DFT (PBE) run on InGaNAs [R3m, No. 160] finished: density of states within about 0.2 eV of the Fermi level = 0.106 states/eV per atom